CdZnSe2 [P-4m2] | r²SCAN with independent particles and HSE06's gap, where absorption reaches 1 per μm | photon energy at which the absorption coefficient reaches 1 μm⁻¹ 1.82 eV
Ga4GeSb2Se [I-4] | r²SCAN with independent particles and G0W0's gap, where absorption reaches 1 per μm | photon energy at which the absorption coefficient reaches 1 μm⁻¹ 0.90 eV
Bi2(SO4)3 [C2/c] | r²SCAN with independent particles and HSE06's gap, where absorption reaches 1 per μm (remark: by direct transitions alone, 0.05 eV above the indirect gap) | photon energy at which the absorption coefficient reaches 1 μm⁻¹ 6.06 eV
corundum-type Ga2O3 | r²SCAN with independent particles and HSE06's gap, where absorption reaches 1 per μm (remark: by direct transitions alone, 0.25 eV above the indirect gap) | photon energy at which the absorption coefficient reaches 1 μm⁻¹ 4.88 eV